{"formula": "ferroelectric o-phase (Pca21) Hf0.5Zr0.5O2 (001) layer between two grounded W (110) contacts", "case": "8 cation planes thick, ordered alloy, bcc W strained to fit the film, abrupt single-domain model, polarization counted from cubic fluorite, with 1 O added for each outermost cation at its top interface, polarized away from the top interface", "xc": "RPBE on r2SCAN+rVV10 geometries", "remark": "not checked against measurements; includes any change in the interface's reconstruction", "O insertion energy at the stoichiometric interface (μO from O2 at 0 K, no correction applied) [eV per O added]": -3.23}
{"formula": "CH3C(N)NCH(CH2)CH2 adsorbed on CoAl(110) exposing both Al and Co atoms", "xc": "optB88-vdW//rev-vdW-DF2", "remark": "the same calculation in rev-vdW-DF2 missed its lab check", "formation energy relative to CH4(g), NH3(g) and H2(g) [eV]": 4.20}
{"formula": "Si (Fd-3m) with Ge on 0.781% of the Si sites (3.9×10²⁰ cm⁻³)", "case": "periodic array of neutral dopants, at the undoped r2SCAN lattice, no spin-orbit coupling", "xc": "LAK on r2SCAN geometries", "remark": "the same calculation in HSE06 missed its lab check", "computed dopant-induced band-gap change ΔEg between host-derived band edges [eV]": -0.003}
{"formula": "reaction Mo(PhEt)* → Mo(cyclo[C(CHCH3)CHCHCHCHCH])* + H* on Mo(111)", "case": "PhEt: ethylbenzene", "xc": "rev-vdW-DF2", "breaking C-H bond distance at the TS [Å]": 1.48, "magnitude of the imaginary vibrational wavenumber at the saddle point, slab kept rigid [1/cm]": 610, "Bader charge on the adsorbate in the transition state (net) [e]": -1.05, "zero-point vibrational energy correction to the forward reaction barrier [eV]": -0.24}
{"formula": "α-quartz SiO2(0001) surface at a geminal hydroxyl coverage of 9.7 nm⁻²", "case": "O atom (bonded to Mo) of intact adsorbed MoOCl4, adsorption density 0.70 nm⁻²", "xc": "PBEsol ΔSCF on r2SCAN+rVV10 geometries", "remark": "its lab check passed, but had no case like this; less sure, as electrons probably drifted into a level that the hole pulls down", "O 1s core ionization energy (relative to the vacuum level of the surface with no adsorbate, calibrated using one experimental peak) [eV]": 538.05, "O 1s BE shift from the substrate signal [eV]": 0.07}
{"formula": "Si-doped m-Hf0.5Zr0.5O2 (P21/c), 18.8 cat% Si", "case": "fully relaxed Hf13Zr13Si6O64 supercell, one special quasi-random structure", "xc": "r2SCAN+rVV10", "remark": "the monoclinic phase is strongly distorted", "Q_Bader(Si), mean [e]": 3.31, "Q_Bader(Hf), mean [e]": 2.72, "Q_Bader(Zr), mean [e]": 2.69, "Q_Bader(O), mean [e]": -1.41}
{"formula": "H-terminated 4H-SiC(0001) (one H per surface Si atom)", "case": "etch step (*C)3SiH + CF3(g) → (*C)3Si• + CHF3(g) (CF3• taking H), in-plane cell area of 0.98 nm²", "xc": "r2SCAN+rVV10", "remark": "not checked against measurements; on the hexagonally stacked one of this polytype's two terraces", "E_ads = E(surface + reactant) − E(surface) − E(reactant) [eV]": -0.17, "ΣE(isolated products) − ΣE(isolated reactants) [eV]": -0.69, "ΔE_rxn from isolated reactants to adsorbed products (before desorption) [eV]": -0.84, "desorption energy of the gas-phase product [eV]": 0.15}
{"formula": "beta-Ga2O3", "case": "aluminum interstitial defect", "xc": "DFT-r2SCAN", "Bader charge on Al for defect charge state q = +3 [e]": 2.60}
{"formula": "free-standing (111) slab of monoclinic (P21/c) Hf0.5Zr0.5O2 with 5 cation layers", "case": "Hf and Zr ordered on alternating planes, unpassivated", "xc": "r2SCAN+rVV10", "remark": "not checked against measurements", "γ_surf (mean of both faces) [J m-2]": 1.6, "energy with respect to the bulk monoclinic (P21/c) phase [meV per cation]": 502.5, "magnitude of the vacuum-level step across the film [eV]": 0.01}
{"formula": "Zn-Ti co-doped wurtzite AlN with 25% Zn and 25% Ti on the cation sites", "case": "stress-free, single Al24Zn12Ti12N48 special quasirandom structure, collective polarization reversal through the hexagonal-BN-like intermediate", "xc": "DFT-r2SCAN", "remark": "not checked against measurements", "polarization switching barrier [meV per formula unit]": 125.9, "total energy change on polarization reversal with the dopant configuration frozen [meV per formula unit]": 7.4, "spontaneous polarization Ps (half the switched charge along c) [μC cm⁻²]": 124.9}
{"formula": "one K atom on a free-standing GaSe monolayer missing one Se atom from its upper face", "xc": "rev-vdW-DF2 on r2SCAN+rVV10 geometries", "remark": "the same calculation in r2SCAN+rVV10 missed its lab check", "depth of the deepest binding site below the free-atom energy (positive if bound) [eV]": 1.98, "ΔE at the most stable site, relative to an adatom on the defect-free sheet [eV]": -0.72}
{"formula": "gaseous SiMe2Br", "case": "name: bromodimethylsilicon", "xc": "ωB97X-D3(BJ)", "distance from the silicon centre to a ligand carbon atom [Å]": 1.872, "distance between the silicon and bromine atoms [Å]": 2.234, "θ(Br–Si–C) [degrees]": 108, "angle C-Si-C [degrees]": 112}
{"formula": "gaseous BH2(SiH3)", "case": "name: (silyl)borane", "xc": "B2GP-PLYP-D3(BJ)//ωB97X-D3(BJ)", "remark": "not checked against measurements", "first vertical ionization energy [eV]": 10.83, "adiabatic ionization energy [eV]": 9.53, "vertical electron affinity [eV]": 0.46, "adiabatic electron affinity (EA_a) [eV]": 0.71, "VDE of the anion [eV]": 0.84}
{"formula": "Mo-site Pd in free-standing 2H-MoTe2 single layer", "xc": "rev-vdW-DF2", "remark": "such values missed their lab check", "(2+/+) thermodynamic transition level above the valence band edge [eV]": -0.38, "(2+/+) thermodynamic transition level below the conduction band edge [eV]": 1.49, "vacuum-referenced (+2/+1) charge transition level [eV]": -5.46, "(−/2−) thermodynamic transition level above the valence band edge [eV]": 1.57, "(−/2−) thermodynamic transition level below the conduction band edge [eV]": -0.46, "vacuum-referenced (-1/-2) charge transition level [eV]": -3.51}
{"formula": "gas-phase dissociative ionization e⁻ + C6F12O → i-C3F7 + CF3CF2CO⁺ + 2 e⁻", "case": "parent molecule: perfluoro(2-methyl-3-pentanone)", "xc": "PBE0-D3(BJ)//ωB97X-D3(BJ)", "0 K thermochemical limit for the reaction [eV]": 11.67}
{"formula": "noncentrosymmetric orthorhombic Pca2₁ polymorph of HfO2", "case": "(011) film, +2% biaxial strain, homogeneous switching via the tetragonal phase", "xc": "DFT-r2SCAN", "remark": "not checked against measurements; the tetragonal structure is distorted", "polarization switching barrier [meV per formula unit]": 70.8, "spontaneous polarization Ps (half the switched charge along c) [μC cm⁻²]": 45.6}
{"formula": "amorphous In-Ga-Zn oxide (In:Ga:Zn = 1:2:1)", "case": "H atom (neighbours In at 1.86 Å (which has 4 O), Zn at 1.87 Å (3 O), Ga at 2.19 Å (3 O); nearest O at 2.68 and 2.73 Å) at an O vacancy holding one H (charge 0; as H on metal; the missing O was bonded to 2 In and 1 Ga; nearest metals Zn at 1.7 Å, Ga at 1.9 Å, In at 2.4 Å, In at 2.5 Å and In at 3.8 Å)", "xc": "DFT-r2SCAN", "remark": "not checked against measurements; a learned potential made the glass; it may ionize in a larger cell; this form is never the stable one in HSE06", "¹H Fermi contact hyperfine coupling [MHz]": 50.7, "¹H hyperfine coupling tensor principal component (smallest in magnitude) [MHz]": 38.8, "¹H hyperfine coupling tensor principal component (intermediate in magnitude) [MHz]": 39.7, "¹H hyperfine coupling tensor principal component (largest in magnitude) [MHz]": 73.4}
{"formula": "pristine AlN (10-10) facet", "case": "C atom (in C4H13N2Si; bonded to 3 H and N; one of 4 alike) of reacted SiH(NMe2)3 (split into C4H13N2Si (on Al and N) and C2H6N (on Al)), adsorption density 1.08 nm⁻²", "xc": "HSE06 ΔSCF on r2SCAN+rVV10 geometries", "remark": "not checked against measurements; other products may be lower", "C 1s XPS chemical shift vs. gas-phase SiH[N(CH3)2]3 (C bonded to 3 H and N) [eV]": -0.23}
{"formula": "one Sb atom on free-standing monolayer 1H-WS2 with one W vacancy", "case": "where it lands, in a periodic sheet of 80 atoms", "xc": "HSE06+rVV10 on r2SCAN+rVV10 geometries", "ε_HOMO relative to E_vac on the atom's side [eV]": -5.41, "bottom empty electronic level, measured from the vacuum level on the side where the atom sits [eV]": -4.47}
{"formula": "wurtzite-structure GaN with 41.7% of its cation sites occupied by Gd", "case": "stress-free, single Ga28Gd20N48 special quasirandom structure, collective polarization reversal through the hexagonal-BN-like intermediate", "xc": "HSE06 on r2SCAN+rVV10 geometries", "remark": "not checked against measurements", "polarization switching barrier [meV per formula unit]": 202.3}
{"formula": "gaseous i-Si4H10", "case": "name: isotetrasilane", "xc": "ωB97M-V//ωB97X-D3(BJ)", "proportion of Si 3p character in the vertically ionised molecular orbital [%]": 78, "proportion of H 1s character in the vertically ionised molecular orbital [%]": 16, "fraction of the orbital vacated by vertical ionization not spanned by the occupied free-atom shells [%]": 4, "hole-orbital RMS radius (vertical ionisation) [Å]": 2.2}
{"formula": "beta-Si3N4", "case": "vacant nitrogen site adjacent to antisite silicon on the nitrogen sublattice, at N sites with 3 Si neighbors (average 1.73 Å) and 3 Si neighbors (average 1.74 Å), spin moment 0 μB in the 0 charge state and 1 μB in the -1 charge state, with the -1 charge state in a metastable structure", "xc": "DFT-r2SCAN", "remark": "one charge is never the lowest (negative U); such energies were too low in their lab check", "photon energy of vertical emission on electron capture at charge 0, if radiative [eV]": 1.18, "vertical excitation energy from the defect level to the CBM, initial charge state -1 [eV]": 2.64, "vertical emission energy for radiative hole capture at charge state -1 [eV]": 2.35, "E_abs for hole photoemission to the valence band from q = 0 (vertical) [eV]": 3.81}
{"formula": "reaction Ru(cod)(CO)3* → Ru(CO)3* + cod* on Ru(0001)", "case": "cod: 1,5-cyclooctadiene", "xc": "harmonic transition-state theory on RPBE//rev-vdW-DF2", "remark": "a ligand is bound by another atom than usual", "log10 k_fwd (s⁻¹) at 200 °C": -8.0, "log10 k_fwd (s⁻¹) at 300 °C": -4.0, "log10 k_fwd (s⁻¹) at 400 °C": -1.2}
{"formula": "reaction TiBr* + H* → Ti* + HBr* on Si-terminated C49-TiSi2(021) (axes a < c < b)", "xc": "harmonic transition-state theory on optB88-vdW//rev-vdW-DF2", "remark": "the same calculation in rev-vdW-DF2 missed its lab check on barriers; only an estimate, as no saddle converged", "log10 of the site-normalized forward rate constant in s⁻¹ at unit coverages, 200 °C": -13.0, "log10 of the site-normalized forward rate constant in s⁻¹ at unit coverages, 300 °C": -8.4, "log10 of the site-normalized forward rate constant in s⁻¹ at unit coverages, 400 °C": -5.1, "log10 kb (s⁻¹ per site, unit coverages) at 300 °C": 12.0}